First-principles data

DFT-r2SCAN predicts that gamma TiAl (remark: without LO-TO splitting) has a highest zone-center phonon of 316 cm-1.